First-principles data

Compound  Symmetry  System  Functional  Remark  Result
SiSn  I-4, #82  +0.8% biaxial strain in the (001) plane  HSE06  -  computed minimum direct band gap 1.405 eV; E(ε) − E(0) 1.240 meV/atom; mean biaxial stress (tension positive) 0.909 GPa
C4H6N4O3Se2  P-1, #2  -2.4% biaxial strain in the (100) plane  HISS  -  computed minimum direct band gap 4.660 eV; hole eff. mass (directional harmonic avg.) 4.515 m_0
Ag2BaSeSiTe3  Cmm2, #35  -  LDA  doubtful: the gap is so narrow that the bands may be crossed or inverted  computed minimum direct band gap 0.076 eV
wolframite-type GaO4Ta  -  +2% biaxial strain in the (010) plane, other dimensions held  DD-RSH-CAM  -  computed minimum direct band gap 6.431 eV
AlSiTe3  C2/m, #12  -  LDA  -  computed minimum direct band gap 1.122 eV
H2O4U  Cmce, #64  +1% biaxial strain in the (100) plane  HSE06  -  computed minimum direct band gap 3.970 eV; hole eff. mass (directional harmonic avg.) 1.344 m_0
C6H8Cl2N2Pd  P2/c, #13  +2% biaxial strain in the (010) plane  HSE06  -  computed minimum direct band gap 3.048 eV
F3HNa4  Pm-3m, #221  -  B1WC  -  computed minimum direct band gap 6.738 eV
Al5As4Sb  I-4, #82  -  r2SCAN  -  computed minimum direct band gap 2.080 eV
Zn3InAlS6  R3  on the lattice of Zn3InAlSe6  GW (G₀W₀@HSE06)  -  computed minimum direct band gap 3.301 eV
ilmenite-type O3SiZn  R-3, #148  +2.4% uniaxial strain along [0001]  SOGGA  -  computed minimum direct band gap 3.864 eV
Hg2MgPb2Se5  I-4m2, #119  -  GW (G₀W₀@PBEsol)  -  computed minimum direct band gap 1.297 eV